Calculated properties

Task: estimate the vdW-DF-C09 result for Ga2Pd3Pt3 (space group Fmmm) (remark: doubtful: it includes the strain energy of another functional's geometry).
Answer: Pt3Ga–Pd3Ga mixing energy (Pm-3m endmembers as reference) -1.428 meV atom⁻¹